First-principles data

HSE06 on r2SCAN geometries gives an O atom (bonded to 3 Ga at 1.83 to 1.84 Å) in InGaZnO₄ quenched into the amorphous state at 3 K ps⁻¹ (defect-free, melt-quenched sample 4) (remark: such values missed their lab check; a learned potential made the glass) a quadrupole coupling C_Q of ¹⁷O of 5.39 MHz.